First-principles data

- gaseous ZrCl3(NHtBu), name: (tert-butylamido)trichlorozirconium: ωB97X-D3(BJ) θ_max(Cl–Zr–N) 110 deg
- gaseous ZrCl4(NH3)⁺, doublet, cation of: amminetetrachlorozirconium: ωB97X-D3(BJ) θ_max(Cl–Zr–N) 145 deg